* CaCoO(AsO4) (P212121): r2SCAN+U elastic constant (C11) 190 GPa, elastic constant (C12) 41.9 GPa, elastic constant (C13) 58.9 GPa, elastic constant (C22) 107 GPa, elastic constant (C23) 42.5 GPa, elastic constant (C33) 198 GPa
* TiSnSe2 (R-3m): DFT (r2SCAN) elastic constant (C12) 23.9 GPa, elastic constant (C14) -0.4 GPa
* CdBiSb (P1): r2SCAN+rVV10 elastic constant (C25) 7.1 GPa
* CoMn2RuN4 (P1): DFT (r2SCAN) elastic constant (C24) 4.3 GPa, elastic constant (C26) -3.9 GPa, elastic constant (C34) -4.3 GPa
* Y2ScAu2 (P4/mbm): DFT (r2SCAN) elastic constant (C66) 31.4 GPa
* Pd2Pt3Cu (P-3m1): DFT (r2SCAN) elastic constant (C44) 44.5 GPa, elastic constant (C14) -13.2 GPa
* Hf2VFe5B2 (P4/mbm): DFT (r2SCAN) elastic constant (C33) 469 GPa, elastic constant (C66) 179 GPa
* In4SnGeSe8 (R3m): r2SCAN+rVV10 elastic constant (C44) 1.8 GPa
* Ni2RuIrAl4 (R-3m): DFT (r2SCAN) elastic constant (C44) 59.5 GPa, elastic constant (C14) -47.0 GPa
* Cu2P3O10 (P21/m): DFT (r2SCAN) elastic constant (C25) 16.2 GPa
* BaPt2GeBi (P21/m): DFT (r2SCAN) elastic constant (C15) -1.7 GPa
* LuFe2 (P63/mmc): DFT (r2SCAN) elastic constant (C33) 132 GPa